Calculated properties

- Al$_{0.4}$La$_{0.34}$Hf$_{0.26}$O$_{1.63}$ glass: r²SCAN+rVV10 (remark: a learned potential made the glass) ρ 6.093 g/cc, modulus of elasticity 112 GPa, average coordination number of the cations 5.75, average nearest-neighbor bond length 2.165 Å, formation energy E$_{f}$ -3.57 eV/atom
- Hf$_{0.54}$La$_{0.32}$Ti$_{0.14}$O$_{1.84}$ glass: r²SCAN+rVV10 (remark: a learned potential made the glass) ρ 7.452 g/cc, modulus of elasticity 107 GPa, average coordination number of the cations 6.31, average nearest-neighbor bond length 2.213 Å, formation energy E$_{f}$ -3.71 eV/atom